HSE12s predicts that Cu2GeSeTe2 (space group Cm) has a density of states within about 0.4 eV of the Fermi level of 0.168 states/eV per atom. DFT (PBEsol) gives V3Sn5Ge (space group C2) a density of states within about 0.4 eV of the Fermi level of 0.666 states/eV per atom, a spin polarisation near the Fermi level of 6.40 %, a shear modulus (Hill average) of 64.96 GPa, a Young's modulus (Hill average) of 163.3 GPa, a highest zone-centre vibration of the computed cell of 235.8 cm⁻¹ and a largest spin moment on one atom of 0.383 μB. optB88-vdW gives Cd replacing Ta in β-Ta2N (1/18 substitution) a density of states within about 0.4 eV of the Fermi level of 0.351 states/eV per atom. MN15-L predicts that Pt substituting for Ir in Nb3Ir (space group Pm-3n) (1 in 8) has a density of states within about 0.4 eV of the Fermi level of 0.821 states/eV per atom. r2SCAN meta-GGA gives Ti2AgCuAl2 (space group Amm2) a density of states within about 0.4 eV of the Fermi level of 0.510 states/eV per atom, a spin polarisation near the Fermi level of -1.49 % and a largest spin moment on one atom of 1.258 μB. r2SCAN meta-GGA predicts that a neutral Ta vacancy (site 2 of 5) in HfTa7C8 (space group P2/m) (32-atom cell) has a density of states within about 0.4 eV of the Fermi level of 0.258 states/eV per atom. DFT (PBEsol) predicts that Y replacing Sr (9-fold site) in Sr5Ag2Zn (space group Fmmm) (1/20 substitution) has a density of states within about 0.4 eV of the Fermi level of 0.843 states/eV per atom. SCAN predicts that AlB2-type VB2 (space group P6/mmm) has a density of states within about 0.4 eV of the Fermi level of 0.367 states/eV per atom. r2SCAN meta-GGA gives Ag substituting for W in WV2O6 (space group P42/mnm) (1 in 4) a density of states within about 0.4 eV of the Fermi level of 0.314 states/eV per atom, a spin polarisation near the Fermi level of 93.39 %, a net spin moment of the cell of 11 μB and a largest spin moment on one atom of 1.580 μB. HSE06 hybrid DFT predicts that As replacing C (site 1 of 3) in SnSi5C3Ge3 (space group Pmm2) (1/12 substitution) has a density of states within about 0.4 eV of the Fermi level of 0.071 states/eV per atom. HSE12s gives Ca6Ag16N (space group Im-3m) a density of states within about 0.4 eV of the Fermi level of 0.328 states/eV per atom. r2SCAN meta-GGA gives Ni replacing Pd in Pd2B (space group Pnnm) (x_Ni = 6.25%) a density of states within about 0.4 eV of the Fermi level of 0.261 states/eV per atom. AM05 predicts that Au replacing Ir in IrGe4 (space group P3121) (1/6 substitution) has a density of states within about 0.4 eV of the Fermi level of 0.232 states/eV per atom. DFT-LDA predicts that Cd substituting for Pt in fluorite-type PtAl2 (space group Fm-3m) (1 in 16) has a density of states within about 0.4 eV of the Fermi level of 0.364 states/eV per atom. optB88-vdW gives Sc3RhCu2 (space group P-3m1) a density of states within about 0.4 eV of the Fermi level of 0.723 states/eV per atom. HSE03 predicts that Sn3InGe11C3 (space group P1) (dopants far apart) has a density of states within about 0.4 eV of the Fermi level of 0.106 states/eV per atom. r2SCAN+SOC gives TaPd7 (space group C2/m) a density of states within about 0.4 eV of the Fermi level of 0.541 states/eV per atom. WC predicts that Pb replacing Sn in Sr5Pd2Sn (space group Fmmm) (1/4 substitution) has a density of states within about 0.4 eV of the Fermi level of 0.531 states/eV per atom. TM gives Hg replacing Zn (next to 4 Hf, 4 Y and 3 Zn) in Y2Hf3Zn2 (space group R3m) (1/8 substitution) a density of states within about 0.4 eV of the Fermi level of 0.722 states/eV per atom. HISS gives TiSi2 (space group P3212) a density of states within about 0.4 eV of the Fermi level of 0.289 states/eV per atom. HSE06 hybrid DFT gives Ni5GeSi (space group P4/mmm) a density of states within about 0.4 eV of the Fermi level of 0.192 states/eV per atom. HSE06 hybrid DFT gives a neutral Cu vacancy in Rh3CuAl2 (space group P4/mmm) (24-atom cell) a density of states within about 0.4 eV of the Fermi level of 0.387 states/eV per atom. HSE06 hybrid DFT predicts that P replacing N in Sc3InN2 (space group P63/mmc) (x_P = 6.25%) has a density of states within about 0.4 eV of the Fermi level of 0.246 states/eV per atom. DFT (PBEsol) gives SrCa2Zn8Ga (space group R-3m) a density of states within about 0.4 eV of the Fermi level of 0.418 states/eV per atom, a highest zone-centre vibration of the computed cell of 207.6 cm⁻¹ and an energy of mixing from SrCa2Zn9 and SrCa2Ga9 in the R-3m structure of -13.43 meV/atom.